- Cu2MnN2 (P-3m1): SevenNet-l3i5 (machine-learned potential) (remark: doubtful: it relaxed to a cell whose proportions differ from the given one's by over 8%) K<sub>0</sub> 216 GPa
- Zn2SnSiO6 (R3): SevenNet-l3i5 (machine-learned potential) K<sub>0</sub> 127 GPa
- TaWMoN<sub>3</sub> (R3, no. 146): PET-MAD-S 1.6 (machine-learned potential) K<sub>0</sub> 285 GPa
- Sc<sub>2</sub>InAlN<sub>4</sub> (P2/m, no. 10): LDA K<sub>0</sub> 224 GPa
- L12 TiPt<sub>3</sub>: PET-OMat-S (machine-learned potential) K<sub>0</sub> 228 GPa
- In<sub>3</sub>P<sub>2</sub>As (I-4m2, no. 119): GFN1-xTB (tight binding) K<sub>0</sub> 62 GPa
- CsSrBr<sub>3</sub> (Pm-3m, no. 221), lattice parameters set to CsCaBr<sub>3</sub> values: PBEsol K<sub>0</sub> 35 GPa
- B2 IrAl (Pm-3m, no. 221): rev-vdW-DF2 K<sub>0</sub> 230 GPa